Calculated properties

Ni8Sb in I4/mmm, (100) surface, 11.3 Å film / PBEsol / mean density of states in a window of roughly ±0.2 eV centred on EF: 1.564 states/eV per atom / spin polarisation in the vicinity of the Fermi level: -57.26 % / highest spin magnetic moment among all atomic sites: 0.587 μB
cubic MnPtCuAl(110) surface in #216, 6.4 Å film / HSE06 / work function Φ: 4.61 eV
2H-molybdenum diselenide in #194, Mo-site Ru (Ru_Mo), 1 in 8 / LDA (remark: doubtful: the moment doesn't fit the electron count, so bands are partly filled on this k-mesh) / total magnetization of the cell: 0.501 μB / highest spin magnetic moment among all atomic sites: 0.200 μB
monoclinic RhAg2F8(001) surface in #12, 8.7 Å film / r2SCAN / mean density of states in a window of roughly ±0.2 eV centred on EF: 0.597 states/eV per atom / spin polarisation in the vicinity of the Fermi level: -54.67 % / highest spin magnetic moment among all atomic sites: 0.928 μB
D019 Fe3Ge(10-10) surface, 13.1 Å film / HSE06 / mean density of states in a window of roughly ±0.2 eV centred on EF: 0.321 states/eV per atom / spin polarisation in the vicinity of the Fermi level: -17.73 % / highest spin magnetic moment among all atomic sites: 3.095 μB
tetragonal BeZnGe2As4 in #121, As-site Sn (Sn_As), 1 in 16 / PBEsol / calculated gap between the highest occupied and lowest unoccupied levels: 0.000 eV
monoclinic SrAgBiSe3(010) surface in #11, 6.3 Å film / PBEsol / valence band maximum below the vacuum level: 4.75 eV
monoclinic Ta2W4Ga5B3 in #5 / r2SCAN / mean density of states in a window of roughly ±0.4 eV centred on EF: 0.434 states/eV per atom
Na2TlInS4 in P2/m, neutral Na vacancy (site 2 of 2), 32-atom cell / r2SCAN / total magnetization of the cell: 1 μB / highest spin magnetic moment among all atomic sites: 0.085 μB
triclinic scandium(III) telluride in #2, neutral Sc vacancy defect (Vac_Sc) (site 1 of 2), 30-atom cell / HSE06 / calculated maximum gap around the Fermi energy: 0.955 eV / calculated gap between the highest occupied and lowest unoccupied levels: 0.000 eV
tetragonal Fe2Pt5Ni3(110) surface in #123, 7.6 Å film / HSE06 / mean density of states in a window of roughly ±0.2 eV centred on EF: 0.341 states/eV per atom / spin polarisation in the vicinity of the Fermi level: -34.82 % / highest spin magnetic moment among all atomic sites: 3.712 μB
cubic MgTi2O4 in #227 / PBEsol+DMFT / maximum PM-phase persistent d-shell moment: 0.405 μB / max. d-shell μ_inst: 1.347 μB
cubic Mg4As3 in #220, neutral Mg interstitial (Mg_i), 56-atom cell, Mg-rich / PET-MAD-S 1.6 (machine-learned potential) / E_form: 0.41 eV
trigonal Mg2In7(0001) surface in #162, 7.3 Å film / BEEF-vdW (remark: doubtful: the k-mesh, or the interpolation on it, may be too coarse) / mean density of states in a window of roughly ±0.2 eV centred on EF: 0.542 states/eV per atom
rhombohedral WCo(10-10) surface in #166, 6.2 Å film / EAM (force field) / γ_surf: 2.26 J/m²
monoclinic Ir3PtGe4 in #6, Ir-site Ru (Ru_Ir) (site 1 of 3), 1 in 12 / r2SCAN / mean density of states in a window of roughly ±0.4 eV centred on EF: 0.380 states/eV per atom
Si6GeSn5 in Cm, neutral Si-on-Sn antisite (site 4 of 5), 36-atom cell, from the pure elements / r2SCAN / E_form: -0.21 eV
tetragonal Y2Pt2Sn(100) surface in #127, 11.4 Å film / LDA (remark: doubtful) / mean density of states in a window of roughly ±0.2 eV centred on EF: 0.498 states/eV per atom
tetragonal Ba9In4(101) surface in #87, 10.8 Å film / PBEsol / γ_surf: 0.38 J/m²
rhombohedral Li4RuH6 in #167 / r²SCAN+rVV10 / calculated maximum gap around the Fermi energy: 2.830 eV / calculated gap between the highest occupied and lowest unoccupied levels: 2.830 eV
tetragonal Y3Fe4Ga4 in #121, neutral Ga on the Fe site (Ga_Fe), 33-atom cell, from the pure elements / r2SCAN / E_form: -0.76 eV
cubic ScRu2Bi in #225 / PET-MAD-S 1.6 (machine-learned potential) (remark: without LO-TO splitting) / maximum zone-center phonon frequency (no LO-TO splitting): 236 cm^-1
monoclinic InAl2As3 in #8 / r2SCAN / average volume per atom: 24.5 Å³/atom
tetragonal AuSn5P4(001) surface in #139, 13.8 Å film / r2SCAN / γ_surf: 0.41 J/m²